Calculated properties

BaEuZn₄Si₃Ge in Amm2, No. 38 ((1+1) SL) was studied in PBEsol, where its average distance d_avg from Ba to the 16 nearest atoms equals 3.324 Å.